Simulation summary

TASK on r²SCAN+rVV10 geometries run on short-circuited W(110)/Pca2_1-Hf0.5Zr0.5O2(001)/W(110) heterostructure, 8 cation planes thick, ordered alloy, bcc W strained to fit the film, abrupt single-domain model, polarization counted from cubic fluorite, with 1/2 H added for each outermost cation at its top interface, at the top electrode (remark: the same calculation in r2SCAN+rVV10 missed its lab check; includes any change in the interface's bonding) finished: ΔΦB for electrons (P away from electrode − P toward electrode) = 0.07 eV
r²SCAN+rVV10//PBE0-D3(BJ) run on gas-phase reaction Al(CH3CH(CH3)O)I2 → Al(CH3)I2 + CH3CHO (remark: not checked against measurements) finished: ΔH_rxn at 298 K = 165.5 kJ mol⁻¹
LAK ΔSCF on r²SCAN geometries run on amorphous 1:1:2 indium-gallium-zinc oxide, O atom (neighbours Ga at 1.86 Å (which has 4 O), Zn at 2.06 Å (4 O), In at 2.12 Å (6 O), In at 2.23 Å (6 O)), defect-free, quenched sample 5 (remark: not checked against measurements; a learned potential made the glass) finished: O 1s XPS binding energy shift vs. the mean over O atoms in the defect-free film = 0.45 eV
RPBE//r²SCAN+rVV10 run on β-Si3N4(0001) with 6.0 F and 6.0 NH per nm², etch step (*N)SiF3 + CHF3(g) → *N(CHF2) + SiF4(g) (CHF3 breaking the last Si-N back bond; once the site has reacted with 2 HF), 1.50 nm² cell (remark: not checked against measurements; a better way to the gas may need less) finished: desorption energy (E_des) of the gas-phase product = -0.20 eV
r2SCAN run on polar orthorhombic (Pca21) Hf0.5Zr0.5O2 with Ge on 6.25% of the cation sites, (111) film at -2% biaxial strain, one quasi-random Hf15Zr15Ge2O64 cell, lowest unconstrained path found for polarization reversal in 32 formula units (remark: not checked against measurements; the path passes a structure below both polar states) finished: energy barrier for polarization reversal = 0.3 meV per formula unit
rev-vdW-DF2 with spin-orbit coupling run on 1L PtSe2 on 1L HfS2 with parallel alignment and AbC-AbC stacking order, sites lettered from the bottom, anions in capitals, strained to a common lattice (remark: not checked against measurements) finished: valence band maximum at the Γ point with respect to the top-surface vacuum level = -5.572 eV, fraction of the VBM state localized on layer 1 from the bottom = 0.00 %, fraction of the VBM state localized on layer 2 from the bottom = 100 %, EC(M) − E_vac,top = -5.332 eV, projected weight of the lowest-energy conduction band state on layer 1 from the bottom = 99 %, projected weight of the lowest-energy conduction band state on layer 2 from the bottom = 1 %
r²SCAN+rVV10 run on Si2H6 on hydroxylated hexagonal La2O3(0001) at 10.0 OH nm⁻², coverage 0.83 per nm², intact (remark: not checked against measurements; one of several forms of this termination; the surface is metastable, as it has a lower form) finished: binding energy to the surface (negative if bound) = -0.55 eV
PBE0-D3(BJ) run on gaseous Hf(tBu)(OMe)3 finished: molecular dipole = 1.96 D, energy of the highest-lying occupied molecular orbital = -6.03 eV, calculated HOMO–LUMO gap = 5.68 eV, zero-point correction = 638.9 kJ mol⁻¹, S°(298 K) = 593 J/(mol K), ω of the strongest IR band (harmonic) = 1225 1/cm
RPBE//rev-vdW-DF2 run on Ru(tmm)(CO)2 adsorbed on Ru(0001), tmm: trimethylenemethane (remark: the same calculation in rev-vdW-DF2 missed its lab check) finished: formation energy relative to Ru(s), CH4(g), H2O(g) and H2(g) = 7.69 eV
transition-state theory with Eckart tunneling on CCSD(T)//ωB97X-D3(BJ) run on vapor-phase oxidative addition (OA) step PtCl2(CO)2 + SiH2Cl2 → PtH(SiHCl2)Cl2(CO)2 (remark: the same calculation in ωB97M-V missed its lab check on rates; may be far slower at low pressure; its basis overbinds saddles with such heavy atoms, so the barrier is probably too low) finished: log₁₀ of the second-order rate constant (cm³ molecule⁻¹ s⁻¹) in the infinite-pressure limit at 100 °C = -28.1, log₁₀ of the second-order rate constant (cm³ molecule⁻¹ s⁻¹) in the infinite-pressure limit at 200 °C = -25.3, log₁₀ of the second-order rate constant (cm³ molecule⁻¹ s⁻¹) in the infinite-pressure limit at 300 °C = -23.4, log₁₀ of the second-order rate constant (cm³ molecule⁻¹ s⁻¹) in the infinite-pressure limit at 400 °C = -22.1
HSE06 ΔSCF on r²SCAN geometries run on amorphous 10:1:1 indium-gallium-zinc oxide, In atom (with a share of the trapped electrons; neighbours O at 2.12, 2.15 and 2.16 Å; nearest metal In at 2.87 Å; 1.53 Å from the defect) at an O vacancy (charge 0; the missing O was bonded to 3 In; nearest metals In at 1.5 Å, In at 1.9 Å, In at 2.6 Å, In at 3.0 Å and In at 3.5 Å) (remark: not checked against measurements; a learned potential made the glass) finished: In 3d XPS binding energy shift vs. the mean over In atoms in the defect-free film = 0.20 eV
a mean-field microkinetic model on optB88-vdW//rev-vdW-DF2 (worse than guessing on published processes) run on NiAl-on-NiAl(110) ALD (thermal, Al/Ni-terminated starting surface, Ni(CO)4 → Al(N(CH3)2)3 → H2), doses: 10 Pa for 2 s then 100 Pa for 10 s then 100 Pa for 10 s, with 5 s purges (remark: this model missed its lab check; growth from the precursor alone may be false; the model has no sink for the precursor's carbon, so any that stays limits growth; unlimited, CVD-like growth from an endless supply of gas, off the film's composition; the amount may depend on the film's assumed reach; the precursor alone deposits more if its residues can form a compound) finished: net growth per cycle of aluminum at a deposition temperature of 400 °C = 1500 atoms/nm², net growth per cycle of nickel at a deposition temperature of 400 °C = 920 atoms/nm²